compound	space group	case	method	remark	result
Zn₈Se₇S	#216	hole carriers	HSE06 + spin-orbit coupling	-	thermoelectric power at 300 K and a carrier density of 1e+18 cm⁻³ 498 μV/K; thermoelectric power at 300 K and a carrier density of 1e+19 cm⁻³ 303 μV/K; thermoelectric power at 300 K and a carrier density of 1e+20 cm⁻³ 130 μV/K; thermoelectric power at 300 K and a carrier density of 1e+21 cm⁻³ 47 μV/K
La3CuSnS7	P63	holes	r²SCAN + spin-orbit coupling	-	thermoelectric power at 300 K and a carrier density of 1e+18 cm⁻³ 608 μV/K; thermoelectric power at 300 K and a carrier density of 1e+19 cm⁻³ 411 μV/K; thermoelectric power at 300 K and a carrier density of 1e+20 cm⁻³ 220 μV/K; thermoelectric power at 300 K and a carrier density of 1e+21 cm⁻³ 57 μV/K
Mg₂Ir₅AlB₂	#127	hole carriers	r²SCAN + spin-orbit coupling	The undoped crystal's own electrons and holes change the coefficient by 10 μV/K or more up to 10²¹ per cm³ at 300 K, up to 10²¹ at 600 K and up to 10²¹ at 900 K, and the second set's often at heavier doping and lower temperature too. Those values hang on the overlap, and on giving electrons and holes the same relaxation time. r2SCAN can close a real gap	thermoelectric power at 300 K and a carrier density of 1e+18 cm⁻³ 7 μV/K; thermoelectric power at 300 K and a carrier density of 1e+19 cm⁻³ 7 μV/K; thermoelectric power at 300 K and a carrier density of 1e+20 cm⁻³ 6 μV/K; thermoelectric power at 300 K and a carrier density of 1e+21 cm⁻³ 4 μV/K
BaAgAs	#194	electrons in the conduction band	HSE06 + spin-orbit coupling	-	thermoelectric power at 300 K and a carrier density of 1e+18 cm⁻³ -373 μV/K; thermoelectric power at 300 K and a carrier density of 1e+19 cm⁻³ -244 μV/K; thermoelectric power at 300 K and a carrier density of 1e+20 cm⁻³ -145 μV/K; thermoelectric power at 300 K and a carrier density of 1e+21 cm⁻³ -58 μV/K
BiInSe₂	#160	electrons in the conduction band	r²SCAN + spin-orbit coupling	The undoped crystal's own electrons and holes change the coefficient by 10 μV/K or more up to 10¹⁸ per cm³ at 300 K, up to 10¹⁹ at 600 K and up to 10²⁰ at 900 K, and the second set's often at heavier doping and lower temperature too. Those values, of which some even have their sign reversed, hang on the gap, and on giving electrons and holes the same relaxation time. r2SCAN usually makes a gap too narrow. HSE06 gives these bands a gap of 0.20 eV	thermoelectric power at 300 K and a carrier density of 1e+18 cm⁻³ -322 μV/K; thermoelectric power at 300 K and a carrier density of 1e+19 cm⁻³ -153 μV/K; thermoelectric power at 300 K and a carrier density of 1e+20 cm⁻³ -87 μV/K; thermoelectric power at 300 K and a carrier density of 1e+21 cm⁻³ -37 μV/K
orthorhombic Ru₂Si₃	-	hole carriers	r²SCAN + spin-orbit coupling	The undoped crystal's own electrons and holes change the coefficient by 10 μV/K or more up to 10¹⁸ per cm³ at 900 K, and the second set's often at heavier doping and lower temperature too. Those values hang on the gap, and on giving electrons and holes the same relaxation time. HSE06 gives these bands a gap of 1.08 eV	thermoelectric power at 300 K and a carrier density of 1e+18 cm⁻³ 354 μV/K; thermoelectric power at 300 K and a carrier density of 1e+19 cm⁻³ 169 μV/K; thermoelectric power at 300 K and a carrier density of 1e+20 cm⁻³ 49 μV/K; thermoelectric power at 300 K and a carrier density of 1e+21 cm⁻³ 20 μV/K
Li₂SiO₃	#36	electrons in the conduction band	HSE06 + spin-orbit coupling	-	thermoelectric power at 300 K and a carrier density of 1e+18 cm⁻³ -419 μV/K; thermoelectric power at 300 K and a carrier density of 1e+19 cm⁻³ -226 μV/K; thermoelectric power at 300 K and a carrier density of 1e+20 cm⁻³ -76 μV/K
In₂SiS₃	#2	electrons in the conduction band	r²SCAN + spin-orbit coupling	The undoped crystal's own electrons and holes change the coefficient by 10 μV/K or more up to 10¹⁸ per cm³ at 900 K, and the second set's often at heavier doping and lower temperature too. Those values hang on the gap, and on giving electrons and holes the same relaxation time. r2SCAN usually makes a gap too narrow. HSE06 gives these bands a gap of 1.02 eV	thermoelectric power at 300 K and a carrier density of 1e+18 cm⁻³ -510 μV/K; thermoelectric power at 300 K and a carrier density of 1e+19 cm⁻³ -314 μV/K; thermoelectric power at 300 K and a carrier density of 1e+20 cm⁻³ -131 μV/K; thermoelectric power at 300 K and a carrier density of 1e+21 cm⁻³ -39 μV/K
MgSeO₃	#62	electrons in the conduction band	HSE06 + spin-orbit coupling	-	thermoelectric power at 300 K and a carrier density of 1e+18 cm⁻³ -629 μV/K; thermoelectric power at 300 K and a carrier density of 1e+19 cm⁻³ -431 μV/K; thermoelectric power at 300 K and a carrier density of 1e+20 cm⁻³ -236 μV/K; thermoelectric power at 300 K and a carrier density of 1e+21 cm⁻³ -74 μV/K
Rb2NaRhF6	Fm-3m	holes	HSE06 + spin-orbit coupling	The holes are so heavy that they may hop rather than move in bands, which the calculation assumes	thermoelectric power at 300 K and a carrier density of 1e+18 cm⁻³ 811 μV/K; thermoelectric power at 300 K and a carrier density of 1e+19 cm⁻³ 613 μV/K; thermoelectric power at 300 K and a carrier density of 1e+20 cm⁻³ 414 μV/K; thermoelectric power at 300 K and a carrier density of 1e+21 cm⁻³ 212 μV/K
RbSc₅Te₈	#12	hole carriers	r²SCAN + spin-orbit coupling	The undoped crystal's own electrons and holes change the coefficient by 10 μV/K or more up to 10¹⁹ per cm³ at 600 K and up to 10¹⁹ at 900 K, and the second set's often at heavier doping and lower temperature too. Those values hang on the gap, and on giving electrons and holes the same relaxation time. r2SCAN usually makes a gap too narrow. HSE06 gives these bands a gap of 0.71 eV	thermoelectric power at 300 K and a carrier density of 1e+18 cm⁻³ 358 μV/K; thermoelectric power at 300 K and a carrier density of 1e+19 cm⁻³ 181 μV/K; thermoelectric power at 300 K and a carrier density of 1e+20 cm⁻³ 81 μV/K; thermoelectric power at 300 K and a carrier density of 1e+21 cm⁻³ 17 μV/K
Ca₄P₆N₁₂S	#217	electrons in the conduction band	HSE06 + spin-orbit coupling	-	thermoelectric power at 300 K and a carrier density of 1e+18 cm⁻³ -413 μV/K; thermoelectric power at 300 K and a carrier density of 1e+19 cm⁻³ -224 μV/K; thermoelectric power at 300 K and a carrier density of 1e+20 cm⁻³ -71 μV/K
LaAlTe2	Pm	holes	r²SCAN + spin-orbit coupling	The undoped crystal's own electrons and holes change the coefficient by 10 μV/K or more up to 10¹⁸ per cm³ at 600 K and up to 10¹⁹ at 900 K, and the second set's often at heavier doping and lower temperature too. Those values hang on the gap, and on giving electrons and holes the same relaxation time. r2SCAN usually makes a gap too narrow. HSE06 gives these bands a gap of 0.56 eV	thermoelectric power at 300 K and a carrier density of 1e+18 cm⁻³ 328 μV/K; thermoelectric power at 300 K and a carrier density of 1e+19 cm⁻³ 160 μV/K; thermoelectric power at 300 K and a carrier density of 1e+20 cm⁻³ 60 μV/K; thermoelectric power at 300 K and a carrier density of 1e+21 cm⁻³ 36 μV/K
Na2B2O4(OH)4·6H2O	P-1	electrons	r²SCAN + spin-orbit coupling	-	thermoelectric power at 300 K and a carrier density of 1e+18 cm⁻³ -609 μV/K; thermoelectric power at 300 K and a carrier density of 1e+19 cm⁻³ -412 μV/K; thermoelectric power at 300 K and a carrier density of 1e+20 cm⁻³ -221 μV/K; thermoelectric power at 300 K and a carrier density of 1e+21 cm⁻³ -69 μV/K
Ba₃SrTa₂O₉	#194	hole carriers	r²SCAN + spin-orbit coupling	-	thermoelectric power at 300 K and a carrier density of 1e+18 cm⁻³ 647 μV/K; thermoelectric power at 300 K and a carrier density of 1e+19 cm⁻³ 449 μV/K; thermoelectric power at 300 K and a carrier density of 1e+20 cm⁻³ 253 μV/K; thermoelectric power at 300 K and a carrier density of 1e+21 cm⁻³ 77 μV/K
Bi2Ga4O9	Pbam	electrons	r²SCAN + spin-orbit coupling	-	thermoelectric power at 300 K and a carrier density of 1e+18 cm⁻³ -464 μV/K; thermoelectric power at 300 K and a carrier density of 1e+19 cm⁻³ -269 μV/K; thermoelectric power at 300 K and a carrier density of 1e+20 cm⁻³ -105 μV/K; thermoelectric power at 300 K and a carrier density of 1e+21 cm⁻³ -31 μV/K
Cs3Bi	Fm-3m	holes	r²SCAN + spin-orbit coupling	The undoped crystal's own electrons and holes change the coefficient by 10 μV/K or more up to 10¹⁸ per cm³ at 600 K and up to 10¹⁹ at 900 K, and the second set's often at heavier doping and lower temperature too. Those values, of which some even have their sign reversed, hang on the gap, and on giving electrons and holes the same relaxation time. r2SCAN usually makes a gap too narrow. HSE06 gives these bands a gap of 0.54 eV	thermoelectric power at 300 K and a carrier density of 1e+18 cm⁻³ 545 μV/K; thermoelectric power at 300 K and a carrier density of 1e+19 cm⁻³ 348 μV/K; thermoelectric power at 300 K and a carrier density of 1e+20 cm⁻³ 166 μV/K; thermoelectric power at 300 K and a carrier density of 1e+21 cm⁻³ 52 μV/K
AlGeSe	#166	hole carriers	r²SCAN + spin-orbit coupling	The undoped crystal's own electrons and holes change the coefficient by 10 μV/K or more up to 10¹⁸ per cm³ at 900 K, and the second set's often at heavier doping and lower temperature too. Those values hang on the gap, and on giving electrons and holes the same relaxation time. r2SCAN usually makes a gap too narrow. HSE06 gives these bands a gap of 1.27 eV	thermoelectric power at 300 K and a carrier density of 1e+18 cm⁻³ 400 μV/K; thermoelectric power at 300 K and a carrier density of 1e+19 cm⁻³ 206 μV/K; thermoelectric power at 300 K and a carrier density of 1e+20 cm⁻³ 65 μV/K; thermoelectric power at 300 K and a carrier density of 1e+21 cm⁻³ 18 μV/K
elpasolite Rb₂KGaF₆	-	electrons in the conduction band	r²SCAN + spin-orbit coupling	-	thermoelectric power at 300 K and a carrier density of 1e+18 cm⁻³ -407 μV/K; thermoelectric power at 300 K and a carrier density of 1e+19 cm⁻³ -216 μV/K; thermoelectric power at 300 K and a carrier density of 1e+20 cm⁻³ -70 μV/K
Sc₂O₂S	#194	electrons in the conduction band	HSE06 + spin-orbit coupling	-	thermoelectric power at 300 K and a carrier density of 1e+18 cm⁻³ -518 μV/K; thermoelectric power at 300 K and a carrier density of 1e+19 cm⁻³ -322 μV/K; thermoelectric power at 300 K and a carrier density of 1e+20 cm⁻³ -141 μV/K; thermoelectric power at 300 K and a carrier density of 1e+21 cm⁻³ -36 μV/K
CuZn₂GaTe₄	#121	electrons in the conduction band	HSE06 + spin-orbit coupling	-	thermoelectric power at 300 K and a carrier density of 1e+18 cm⁻³ -399 μV/K; thermoelectric power at 300 K and a carrier density of 1e+19 cm⁻³ -210 μV/K; thermoelectric power at 300 K and a carrier density of 1e+20 cm⁻³ -77 μV/K; thermoelectric power at 300 K and a carrier density of 1e+21 cm⁻³ -33 μV/K
hexagonal GeSb₂Te₄	-	electrons in the conduction band	r²SCAN + spin-orbit coupling	The undoped crystal's own electrons and holes change the coefficient by 10 μV/K or more up to 10¹⁸ per cm³ at 300 K, up to 10¹⁹ at 600 K and up to 10²⁰ at 900 K, and the second set's often at heavier doping and lower temperature too. Those values, of which some even have their sign reversed, hang on the gap, and on giving electrons and holes the same relaxation time. r2SCAN usually makes a gap too narrow. HSE06 gives these bands a gap of 0.21 eV	thermoelectric power at 300 K and a carrier density of 1e+18 cm⁻³ -172 μV/K; thermoelectric power at 300 K and a carrier density of 1e+19 cm⁻³ -143 μV/K; thermoelectric power at 300 K and a carrier density of 1e+20 cm⁻³ -68 μV/K; thermoelectric power at 300 K and a carrier density of 1e+21 cm⁻³ -65 μV/K
ZrSe₂S	#11	electrons in the conduction band	r²SCAN + spin-orbit coupling	The undoped crystal's own electrons and holes change the coefficient by 10 μV/K or more up to 10¹⁹ per cm³ at 900 K, and the second set's often at heavier doping and lower temperature too. Those values hang on the gap, and on giving electrons and holes the same relaxation time. r2SCAN usually makes a gap too narrow. HSE06 gives these bands a gap of 1.25 eV	thermoelectric power at 300 K and a carrier density of 1e+18 cm⁻³ -539 μV/K; thermoelectric power at 300 K and a carrier density of 1e+19 cm⁻³ -343 μV/K; thermoelectric power at 300 K and a carrier density of 1e+20 cm⁻³ -161 μV/K; thermoelectric power at 300 K and a carrier density of 1e+21 cm⁻³ -50 μV/K
CaAl₂TiO₆	#15	electrons in the conduction band	HSE06 + spin-orbit coupling	The electrons are so heavy that they may hop rather than move in bands, which the calculation assumes	thermoelectric power at 300 K and a carrier density of 1e+18 cm⁻³ -763 μV/K; thermoelectric power at 300 K and a carrier density of 1e+19 cm⁻³ -564 μV/K; thermoelectric power at 300 K and a carrier density of 1e+20 cm⁻³ -368 μV/K; thermoelectric power at 300 K and a carrier density of 1e+21 cm⁻³ -183 μV/K
Ti2GeO6	P42/mnm	holes	r²SCAN + spin-orbit coupling	-	thermoelectric power at 300 K and a carrier density of 1e+18 cm⁻³ 570 μV/K; thermoelectric power at 300 K and a carrier density of 1e+19 cm⁻³ 372 μV/K; thermoelectric power at 300 K and a carrier density of 1e+20 cm⁻³ 184 μV/K; thermoelectric power at 300 K and a carrier density of 1e+21 cm⁻³ 52 μV/K
LaAgZnAs₂	#156	hole carriers	HSE06 + spin-orbit coupling	-	thermoelectric power at 300 K and a carrier density of 1e+18 cm⁻³ 310 μV/K; thermoelectric power at 300 K and a carrier density of 1e+19 cm⁻³ 152 μV/K; thermoelectric power at 300 K and a carrier density of 1e+20 cm⁻³ 70 μV/K; thermoelectric power at 300 K and a carrier density of 1e+21 cm⁻³ 38 μV/K
ZnAl₂O₄ spinel	#227	hole carriers	r²SCAN + spin-orbit coupling	-	thermoelectric power at 300 K and a carrier density of 1e+18 cm⁻³ 730 μV/K; thermoelectric power at 300 K and a carrier density of 1e+19 cm⁻³ 532 μV/K; thermoelectric power at 300 K and a carrier density of 1e+20 cm⁻³ 334 μV/K; thermoelectric power at 300 K and a carrier density of 1e+21 cm⁻³ 147 μV/K
CaTi2O5	C2	electrons	r²SCAN + spin-orbit coupling	-	thermoelectric power at 300 K and a carrier density of 1e+18 cm⁻³ -537 μV/K; thermoelectric power at 300 K and a carrier density of 1e+19 cm⁻³ -340 μV/K; thermoelectric power at 300 K and a carrier density of 1e+20 cm⁻³ -158 μV/K; thermoelectric power at 300 K and a carrier density of 1e+21 cm⁻³ -47 μV/K
Ag₂InF₅	#63	hole carriers	r²SCAN + spin-orbit coupling	The undoped crystal's own electrons and holes change the coefficient by 10 μV/K or more up to 10¹⁸ per cm³ at 900 K, and the second set's often at heavier doping and lower temperature too. Those values hang on the gap, and on giving electrons and holes the same relaxation time. r2SCAN usually makes a gap too narrow. HSE06 gives these bands a gap of 2.94 eV; The holes are so heavy that they may hop rather than move in bands, which the calculation assumes	thermoelectric power at 300 K and a carrier density of 1e+18 cm⁻³ 738 μV/K; thermoelectric power at 300 K and a carrier density of 1e+19 cm⁻³ 539 μV/K; thermoelectric power at 300 K and a carrier density of 1e+20 cm⁻³ 341 μV/K; thermoelectric power at 300 K and a carrier density of 1e+21 cm⁻³ 141 μV/K
PbSe2	Pa-3	electrons	HSE06 + spin-orbit coupling	-	thermoelectric power at 300 K and a carrier density of 1e+18 cm⁻³ -205 μV/K; thermoelectric power at 300 K and a carrier density of 1e+19 cm⁻³ -81 μV/K; thermoelectric power at 300 K and a carrier density of 1e+20 cm⁻³ -99 μV/K; thermoelectric power at 300 K and a carrier density of 1e+21 cm⁻³ -81 μV/K
α-Sr2V2O7	P-1	electrons	HSE06 + spin-orbit coupling	The electrons are so heavy that they may hop rather than move in bands, which the calculation assumes	thermoelectric power at 300 K and a carrier density of 1e+18 cm⁻³ -716 μV/K; thermoelectric power at 300 K and a carrier density of 1e+19 cm⁻³ -518 μV/K; thermoelectric power at 300 K and a carrier density of 1e+20 cm⁻³ -319 μV/K; thermoelectric power at 300 K and a carrier density of 1e+21 cm⁻³ -121 μV/K
BaSrAg₂Se₂F₂	#99	electrons in the conduction band	r²SCAN + spin-orbit coupling	-	thermoelectric power at 300 K and a carrier density of 1e+18 cm⁻³ -349 μV/K; thermoelectric power at 300 K and a carrier density of 1e+19 cm⁻³ -166 μV/K; thermoelectric power at 300 K and a carrier density of 1e+20 cm⁻³ -48 μV/K